one bromine atom on free-standing single-layer hexagonal BN containing a single boron vacancy | HSE06-D3(BJ) on r2SCAN+rVV10 geometries (remark: barely checked against measurements) | binding energy (at its deepest site, against the free atom, positive if bound): 2.18 eV | energy relative to ½ Br2 (at its deepest site): -1.03 eV | energy relative to an adatom on the pristine sheet (at its deepest site): -1.76 eV
amorphous SiO2 with 4.1 OH/nm², reaction O-H* + HfCl4 → O-HfCl3* + HCl at a full inhibitor layer of bis(dimethylamino)dimethylsilane (bound by SiMe2(NMe2)2 + H* → SiC4H12N* + C2H7N; 2.1 per nm²), 1.45 nm² slab cell, gas phase at 10 Pa | transition-state theory on optB88-vdW//r2SCAN+rVV10 (remark: not checked against measurements; one patch of a glass that a learned potential made; the slab has a lower form; with estimated vibrations) | Arrhenius activation energy of desorption of the gaseous product (250 °C): 0.37 eV | log10 of the rate constant of desorption of the gaseous product in s⁻¹ (250 °C): 12.0